- Ta (111) (Im-3m) deposited on BaNb2O6 (021) (C222_1): r2SCAN+rVV10 with HSE06 band edges (remark: this method failed a lab check: a barrier's change between two metals on one substrate) Schottky barrier Φ_n 0.261 eV, Schottky barrier Φ_p 4.08 eV